Computed values

dimer-reconstructed Si(100)-(2×1) surface with each dimer atom capped by one H, etch step (*Si)SiCl3 + Cl(g) → *Si• + SiCl4(g) (Cl• breaking the last Si-Si back bond; once the site has reacted with 2 HCl), surface area of 1.18 nm² per cell by r2SCAN+rVV10 (remark: its electronic state is in doubt; the saddle covers only a later part of the step) -> Si-Cl separation at the saddle point (bond formed in the reaction) 2.08 Å, Si···Si separation in the transition state, a bond that is broken 2.73 Å, lower bound on the imaginary-mode wavenumber of the transition state 70 1/cm
(101)-oriented α-cristobalite SiO2 with surface Si–H species at an areal density of 4.9 nm⁻², reaction Si-H* + MoCl5 → Si-Cl* + MoHCl4, A = 1.63 nm² per cell by r2SCAN+rVV10 -> dTS(Si–Cl) of the bond formed in the reaction 2.49 Å, dTS(Mo–H) of the bond formed in the reaction 1.82 Å, dTS(Si–H) of the bond cleaved in the reaction 1.61 Å, dTS(Mo–Cl) of the bond cleaved in the reaction 2.49 Å, lower limit on the imaginary-mode wavenumber at the TS 100 1/cm, ZPE(TS) − ZPE(separated reactants) -0.01 eV